First-principles data

Task: estimate the SevenNet-l3i5 (machine-learned potential) result for CaMn2NAs (Cmcm, No. 63).
Answer: ΔHf -0.62 eV atom⁻¹

Q: What does PBEsol+D3 give for Ca2ZnGa (Fm-3m) (remark: without LO-TO splitting)?
A: The maximum zone-center phonon frequency (no LO-TO splitting) is 200 1/cm.

Q: What does PET-OMAD-S (machine-learned potential) give for La3Ge (I4/mmm, No. 139)?
A: The single-crystal elastic constant C44 is 14.39 GPa and the VRH Poisson's ratio is 0.320.

Q: What does PET-OMAD-S (machine-learned potential) give for PbGe5 (P63mc, No. 186)?
A: The GH is 23.29 GPa, the Hill-averaged Young's modulus is 60.89 GPa, the single-crystal elastic constant C11 is 84.28 GPa, the single-crystal elastic constant C12 is 37.09 GPa, the single-crystal elastic constant C13 is 31.50 GPa and the single-crystal elastic constant C33 is 105.9 GPa.